DFT results

PBEsol run on In2Al2AsSb3 [Amm2, No. 38] finished: volumetric mass density = 4.977 g/cm3, mean nearest-neighbor separation = 2.629 angstrom, length of lattice vector a = 4.390 angstrom, b-axis length = 8.843 angstrom, c-axis lattice parameter = 12.44 angstrom, average distance d_avg from Al to the 4 nearest atoms = 2.638 angstrom
PBE run on SiGe2N4 [P21/m, No. 11] finished: volumetric mass density = 4.537 g/cm3, mean nearest-neighbor separation = 1.789 angstrom, length of lattice vector a = 7.944 angstrom, b-axis length = 3.047 angstrom, c-axis lattice parameter = 7.976 angstrom, cell angle beta (conventional cell) = 119.6 degrees
PBE run on NaLi2N3O6 [Imm2, No. 44] finished: volumetric mass density = 2.046 g/cm3, mean nearest-neighbor separation = 1.524 angstrom, length of lattice vector a = 5.216 angstrom, b-axis length = 10.19 angstrom, c-axis lattice parameter = 5.341 angstrom, average distance d_avg from Na to the 7 nearest atoms = 2.454 angstrom
PBEsol run on Zn2InGaAl2O8 [C2/m] finished: volumetric mass density = 5.610 g/cm3, mean nearest-neighbor separation = 1.956 angstrom, length of lattice vector a = 10.19 angstrom, b-axis length = 5.831 angstrom, c-axis lattice parameter = 6.000 angstrom, cell angle beta (conventional cell) = 124.3 degrees
r2SCAN run on Sr4Al3GaSi4H4 [P3m1, No. 156] finished: volumetric mass density = 3.367 g/cm3, mean nearest-neighbor separation = 2.106 angstrom, length of lattice vector a = 8.410 angstrom, c-axis lattice parameter = 4.972 angstrom, average nearest-neighbor distance for aluminum atoms = 1.735 angstrom, average nearest-neighbor distance for gallium atoms = 1.741 angstrom
PBE run on hafnium tin selenide (HfSnSe4) [Imma, No. 74] finished: volumetric mass density = 6.179 g/cm3, mean nearest-neighbor separation = 2.706 angstrom, length of lattice vector a = 7.556 angstrom, b-axis length = 7.817 angstrom, c-axis lattice parameter = 11.16 angstrom, average distance d_avg from Hf to the 6 nearest atoms = 2.696 angstrom
PBE run on lithium indium gallium selenide (Li4In3GaSe8) [R3m, No. 160] finished: volumetric mass density = 4.234 g/cm3, mean nearest-neighbor separation = 2.491 angstrom, length of lattice vector a = 8.367 angstrom, c-axis lattice parameter = 20.84 angstrom, average distance d_avg from In to the 4 nearest atoms = 2.666 angstrom, average distance d_avg from Ga to the 4 nearest atoms = 2.512 angstrom
PBEsol run on Al2AsPO8 [I-4] finished: volumetric mass density = 2.492 g/cm3, mean nearest-neighbor separation = 1.644 angstrom, length of lattice vector a = 7.154 angstrom, c-axis lattice parameter = 14.99 angstrom, average distance d_avg from As to the 4 nearest atoms = 1.699 angstrom, average distance d_avg from P to the 4 nearest atoms = 1.545 angstrom
PBE run on In2GaB3N3P3 [P31m, No. 157] finished: volumetric mass density = 4.824 g/cm3, mean nearest-neighbor separation = 1.815 angstrom, length of lattice vector a = 5.752 angstrom, c-axis lattice parameter = 5.607 angstrom, average distance d_avg from In to the 3 nearest atoms = 2.168 angstrom, average distance d_avg from Ga to the 3 nearest atoms = 1.955 angstrom
PBEsol run on Mg4SSeTe2 [Pmm2, No. 25] finished: volumetric mass density = 3.374 g/cm3, mean nearest-neighbor separation = 2.581 angstrom, length of lattice vector a = 4.336 angstrom, b-axis length = 8.685 angstrom, c-axis lattice parameter = 6.057 angstrom, average distance d_avg from Mg to the 4 nearest atoms = 2.651 angstrom
PBEsol run on Nb2O5 (niobium pentoxide) [P2/m, No. 10] finished: volumetric mass density = 4.592 g/cm3, mean nearest-neighbor separation = 1.929 angstrom, average distance d_avg from Nb to the 6 nearest atoms = 1.988 angstrom; vs measured: density = 4.55 g/cm³ (H-Nb2O5)
PBE+D3(BJ) run on niobium tin selenide (NbSnSe4) [P2/m, No. 10] finished: volumetric mass density = 6.129 g/cm3, mean nearest-neighbor separation = 2.624 angstrom, length of lattice vector a = 5.835 angstrom, b-axis length = 3.619 angstrom, c-axis lattice parameter = 6.770 angstrom, cell angle beta (conventional cell) = 91.15 degrees
PBEsol run on Co2SbAsS2 [P21, No. 4] finished: volumetric mass density = 7.031 g/cm3, mean nearest-neighbor separation = 2.299 angstrom, length of lattice vector a = 5.631 angstrom, b-axis length = 5.635 angstrom, c-axis lattice parameter = 5.639 angstrom, cell angle beta (conventional cell) = 91.00 degrees
PBEsol run on ordered Ge0.75Sn0.125Si0.125 [Pm, No. 6] finished: volumetric mass density = 5.071 g/cm3, mean nearest-neighbor separation = 2.463 angstrom, length of lattice vector a = 6.689 angstrom, b-axis length = 4.050 angstrom, c-axis lattice parameter = 7.041 angstrom, cell angle beta (conventional cell) = 90.01 degrees
PBE run on Y2ScAl3N6 [Pmmm] finished: volumetric mass density = 4.647 g/cm3, mean nearest-neighbor separation = 2.226 angstrom, length of lattice vector a = 3.188 angstrom, b-axis length = 4.527 angstrom, c-axis lattice parameter = 9.600 angstrom, average distance d_avg from Sc to the 6 nearest atoms = 2.205 angstrom
PBEsol run on Ti4CrMoN6 [C2/m] finished: volumetric mass density = 6.343 g/cm3, mean nearest-neighbor separation = 2.069 angstrom, length of lattice vector a = 5.143 angstrom, b-axis length = 8.912 angstrom, c-axis lattice parameter = 5.138 angstrom, cell angle beta (conventional cell) = 109.7 degrees
PBEsol run on potassium zinc cadmium oxide (K2ZnCdO3) [P21, No. 4] finished: volumetric mass density = 4.399 g/cm3, mean nearest-neighbor separation = 2.184 angstrom, length of lattice vector a = 6.183 angstrom, b-axis length = 6.414 angstrom, c-axis lattice parameter = 6.458 angstrom, cell angle beta (conventional cell) = 116.4 degrees
PBE run on La4AsN3 [Pm-3m, No. 221] finished: volumetric mass density = 6.406 g/cm3, mean nearest-neighbor separation = 2.793 angstrom, length of lattice vector a = 5.586 angstrom, average distance d_avg from N to the 6 nearest atoms = 2.793 angstrom, average distance d_avg from As to the 6 nearest atoms = 2.793 angstrom
PBEsol run on La2NbCrGe6 [P-3m1] finished: volumetric mass density = 7.453 g/cm3, mean nearest-neighbor separation = 2.625 angstrom, length of lattice vector a = 6.244 angstrom, c-axis lattice parameter = 5.666 angstrom, average distance d_avg from Cr to the 6 nearest atoms = 2.478 angstrom, average distance d_avg from Nb to the 6 nearest atoms = 2.619 angstrom
LDA run on Mg4Si3GeN8 [P1, No. 1] finished: volumetric mass density = 3.553 g/cm3, mean nearest-neighbor separation = 1.823 angstrom, length of lattice vector a = 5.002 angstrom, b-axis length = 5.298 angstrom, c-axis lattice parameter = 6.459 angstrom, average distance d_avg from Ge to the 4 nearest atoms = 1.845 angstrom
PBEsol run on ordered PbTe0.75S0.25 [Pm-3m, No. 221] finished: volumetric mass density = 8.152 g/cm3, mean nearest-neighbor separation = 3.164 angstrom, length of lattice vector a = 6.328 angstrom, average distance d_avg from Te to the 6 nearest atoms = 3.164 angstrom, average distance d_avg from S to the 6 nearest atoms = 3.164 angstrom
r2SCAN run on zirconium titanium cobalt antimonide (ZrTi3Co4Sb4) [P-43m, No. 215] finished: volumetric mass density = 7.697 g/cm3, mean nearest-neighbor separation = 2.547 angstrom, length of lattice vector a = 5.912 angstrom, average distance d_avg from Ti to the 4 nearest atoms = 2.548 angstrom, average distance d_avg from Zr to the 4 nearest atoms = 2.597 angstrom
r2SCAN run on scandium aluminum gallium nitride (Sc6AlGa3N10) [Amm2, No. 38] finished: volumetric mass density = 5.058 g/cm3, mean nearest-neighbor separation = 2.139 angstrom, length of lattice vector a = 4.402 angstrom, b-axis length = 4.402 angstrom, c-axis lattice parameter = 21.89 angstrom, average distance d_avg from Ga to the 6 nearest atoms = 2.196 angstrom
PBEsol run on intermetallic YTaMo4 [F-43m, No. 216] finished: volumetric mass density = 10.15 g/cm3, mean nearest-neighbor separation = 2.815 angstrom, length of lattice vector a = 7.535 angstrom, average distance d_avg from Mo to the 6 nearest atoms = 2.664 angstrom
r2SCAN run on scandium indium aluminum nitride (ScIn3Al2N6) [Cm, No. 8] finished: volumetric mass density = 5.384 g/cm3, mean nearest-neighbor separation = 2.014 angstrom, length of lattice vector a = 12.26 angstrom, b-axis length = 3.383 angstrom, c-axis lattice parameter = 8.081 angstrom, cell angle beta (conventional cell) = 103.9 degrees
PBEsol run on CuAu-ordered InGaP2 [P-4m2] finished: volumetric mass density = 4.522 g/cm3, mean nearest-neighbor separation = 2.417 angstrom, average distance d_avg from Ga to the 4 nearest atoms = 2.382 angstrom, average distance d_avg from In to the 4 nearest atoms = 2.522 angstrom
PBEsol run on aluminum indium gallium arsenide (AlIn2Ga3As6) [P31m, No. 157] finished: volumetric mass density = 5.186 g/cm3, mean nearest-neighbor separation = 2.475 angstrom, length of lattice vector a = 7.081 angstrom, c-axis lattice parameter = 6.748 angstrom, average distance d_avg from In to the 4 nearest atoms = 2.604 angstrom, average distance d_avg from Al to the 4 nearest atoms = 2.436 angstrom
PBEsol run on MgInPO5 [P21/c, No. 14] finished: volumetric mass density = 4.040 g/cm3, mean nearest-neighbor separation = 1.705 angstrom, length of lattice vector a = 7.110 angstrom, b-axis length = 10.47 angstrom, c-axis lattice parameter = 5.526 angstrom, cell angle beta (conventional cell) = 92.53 degrees
PBEsol run on beryllium magnesium zinc oxide (Be2Mg2ZnO5) [Imm2, No. 44] finished: volumetric mass density = 3.665 g/cm3, mean nearest-neighbor separation = 1.761 angstrom, length of lattice vector a = 3.008 angstrom, b-axis length = 15.58 angstrom, c-axis lattice parameter = 4.101 angstrom, average distance d_avg from Zn to the 4 nearest atoms = 1.961 angstrom
PBEsol run on HfTi3O8 [Immm] finished: volumetric mass density = 5.742 g/cm3, mean nearest-neighbor separation = 1.957 angstrom, length of lattice vector a = 6.023 angstrom, b-axis length = 6.551 angstrom, c-axis lattice parameter = 6.598 angstrom, average distance d_avg from Ti to the 6 nearest atoms = 1.965 angstrom
PBE+D3(BJ) run on YTaBr8 [P2] finished: volumetric mass density = 4.641 g/cm3, mean nearest-neighbor separation = 2.552 angstrom, length of lattice vector a = 6.562 angstrom, b-axis length = 7.788 angstrom, c-axis lattice parameter = 6.611 angstrom, cell angle beta (conventional cell) = 105.7 degrees
PBE run on PbSi3C2Ge2 [Pm, No. 6] finished: volumetric mass density = 5.461 g/cm3, mean nearest-neighbor separation = 2.131 angstrom, length of lattice vector a = 6.240 angstrom, b-axis length = 3.196 angstrom, c-axis lattice parameter = 14.32 angstrom, cell angle beta (conventional cell) = 101.1 degrees